thermal ALD of Rh on Rh(111) from Rh(CH2CHCHCH2)Cp, then H2O, doses: 10 Pa for 2 s then 100 Pa for 10 s, with 5 s purges by a mean-field microkinetic model on r2SCAN+rVV10//rev-vdW-DF2 (worse than guessing on published processes) (remark: this model missed its lab check; the precursor already loosens a ligand as it lands; the model has no sink for the precursor's carbon, so any that stays limits growth; the slab's lower magnetic state isn't used; self-limited growth) → net per-cycle Rh growth at 400 °C 2.1 atoms/nm²